DFT results

Formula & Symmetry & Case & Method & Remark & Result \\
\hline
bixbyite In2O3 & Ia-3 & Ga on In's site next to a vacancy of In, charge 0, spin 1/2, on the In site with 6 O at a mean 2.19 Å and the In site with 6 O at a mean 2.19 Å, about C1 symmetry, nucleus: O with 1 O at 1.31 Å and 2 In at 2.44 to 2.47 Å, 1.31 Å from the atom with the most spin & PBEsol on HSE06 geometries & - & a$_{iso}$(¹⁷O) -24.0 MHz; anisotropic ¹⁷O hyperfine coupling constant b (A∥ = a + 2b) -73.4 MHz; integrated spin magnetization in the atom's Voronoi volume 0.435 electrons \\
monoclinic zirconium(IV) oxide & P2$_{1}$/c & fluorine at the oxygen position neighboring an oxygen vacancy defect (F$_\text{O}$–Vac$_\text{O}$), charge 0, spin 1/2, on the O site with 4 Zr at a mean 2.21 Å and the O site with 3 Zr at a mean 2.09 Å, about C1 symmetry, nucleus: O with 3 Zr at 2.05 to 2.14 Å, 5.08 Å from the atom with the most spin & r2SCAN on HSE06 geometries & in a test radical the isotropic part was over 25% off the all-electron value & a$_{iso}$(¹⁷O) -5.36 MHz; anisotropic ¹⁷O hyperfine coupling constant b (A∥ = a + 2b) -0.75 MHz \\